splitting of surface-bound Mo(NH)F5 into surface-bound MoNF5 and one hydrogen adatom on the (001) face of beta-Mo2N terminated by molybdenum and nitrogen | harmonic transition-state theory on rev-vdW-DF2 (remark: this method missed its lab check on barriers) | log10 k_fwd (s⁻¹) at 200 °C: 6.2 | log10 k_fwd (s⁻¹) at 300 °C: 7.3 | log10 k_fwd (s⁻¹) at 400 °C: 8.1 | log10 of the reverse rate constant in s⁻¹ at 300 °C, per site at unit coverages: 1.0
single Li atom adsorbed on a suspended 2H-WS2 monolayer | dielectric-dependent range-separated hybrid r²SCAN | lowest-energy charge state for a mid-gap Fermi level: 1 e | upper end of the range of stable charges: 1 e | minimum stable defect charge q_min: 0.00 e
gaseous IrHF2⁺, quartet, cation of: difluorohydridoiridium | ωB97X-D3(BJ) | Hirshfeld charge q(Ir): 1.00 e | Hirshfeld charge q(H): 0.14 e | q_Hirshfeld per F atom: -0.07 e | Hirshfeld ρ_s(Ir): 2.34 | Hirshfeld ρ_s(H): 0.01 | integrated spin density on each F atom (Hirshfeld partitioning): 0.33
clean Ru(0001) surface, C atom (bonded to 2 H, and to 3 Ru of the surface) of intact adsorbed CH2, areal coverage of 0.99 per square nanometer | RPBE ΔSCF on r²SCAN+rVV10 geometries | E_B(C 1s) (E_F = 0, calibrated to one experimental line): 283.60 eV